DFT results

According to DD-RSH-CAM, a Cr atom occupying a Zr lattice site (Cr_Zr) in lead(II) zirconate (space group Pbam) (remark: this charge state isn't settled) has a distance from the Cr atom to its nearest neighbour, O (charge -4) of 1.96 Å and a displacement of the Cr atom from the lattice site (charge -4) of 0.81 Å.
According to HSE06, Cr on Y's site in rhombohedral YOF (space group R-3m) has a distance from the Cr atom to its nearest neighbour, O (charge -3) of 2.03 Å and a displacement of the Cr atom from the lattice site (charge -3) of 0.78 Å.
According to DD-RSH-CAM, interstitial Cr in ferroelectric LiNbO3 (space group R3c) (remark: this charge state isn't settled) has a distance from the Cr atom to its nearest neighbour, O (charge 0) of 1.94 Å.